SnHfSi₂O₈ (I4̄m2), under biaxial strain of +1% in the (110) plane by PBE -> strain perpendicular to the (110) plane -1.167 %
MoGeSi (I4mm), under biaxial strain of -2.4% in the (110) plane by PBEsol -> strain perpendicular to the (110) plane 0.871 %
CaLaAlO4 (I4mm), +1% biaxial strain in the (110) plane by PBE -> strain perpendicular to the (110) plane -0.664 %
rutile-type IrO₂, under biaxial strain of +1.5% in the (110) plane by PBE -> strain perpendicular to the (110) plane -0.757 %
VGdO₄ (I4₁/amd), under biaxial strain of +2% in the (110) plane by PBE -> strain perpendicular to the (110) plane -2.724 %
Al₈Cu₂NiTi (P422), under biaxial strain of -2.4% in the (110) plane by PBEsol -> strain perpendicular to the (110) plane 2.604 %
Hf3ZrO8 (P-4m2), +1.6% biaxial strain in the (110) plane by LDA -> strain perpendicular to the (110) plane -0.675 %
TaAs (I4₁md), under biaxial strain of +1.5% in the (110) plane by PBEsol -> strain perpendicular to the (110) plane -0.613 %
Al₃NiRu (I4mm), under biaxial strain of +2% in the (110) plane by PBE -> strain perpendicular to the (110) plane -1.270 %
SnTi₂PbO₆ (P4mm), under biaxial strain of +1.5% in the (110) plane by r²SCAN -> strain perpendicular to the (110) plane -1.125 %
Ga₂InP₃ (I4̄m2), under biaxial strain of +2.25% in the (110) plane by PBEsol -> strain perpendicular to the (110) plane -2.247 %
Bi₂O₂Se (I4/mmm), under biaxial strain of -0.8% in the (110) plane by PBEsol -> strain perpendicular to the (110) plane 0.478 %
InAlSb2 (P-4m2), -1% biaxial strain in the (110) plane by PBEsol -> strain perpendicular to the (110) plane 1.031 %
Sn₆LaCa (P4/mmm), under biaxial strain of -2% in the (110) plane by PBEsol -> strain perpendicular to the (110) plane 1.485 %
Ag₄FCl₃ (P4/mmm), under biaxial strain of +1% in the (110) plane by PBEsol -> strain perpendicular to the (110) plane -1.153 %
La4MnFe3Si4 (P-4m2), +3% biaxial strain in the (110) plane by PBEsol -> strain perpendicular to the (110) plane -1.019 %
NaLaTa2O6 (P4/mmm), -2% biaxial strain in the (110) plane by PBEsol -> strain perpendicular to the (110) plane 2.004 %
TiNbPb₂O₆ (P4/mmm), under biaxial strain of +1.2% in the (110) plane by LDA -> strain perpendicular to the (110) plane -1.213 %
HfZrN2 (P4/nmm), -1.2% biaxial strain in the (110) plane by PBEsol -> strain perpendicular to the (110) plane 0.543 %
ordered Ba₀.₅Sr₀.₅HfO₃ (P4/mmm), under biaxial strain of +0.8% in the (110) plane by PBEsol -> strain perpendicular to the (110) plane -0.840 %
CuAu-ordered InAgSe₂, under biaxial strain of -1.5% in the (110) plane by PBEsol -> strain perpendicular to the (110) plane 2.292 %
GaIn₂P₃ (I4̄m2), under biaxial strain of -3% in the (110) plane by PBEsol -> strain perpendicular to the (110) plane 3.088 %
t-HfO₂, under biaxial strain of -1% in the (110) plane by PBEsol -> strain perpendicular to the (110) plane 0.402 %
Ga₆PdLa (P4/mmm), under biaxial strain of -1.2% in the (110) plane by PBE -> strain perpendicular to the (110) plane 1.385 %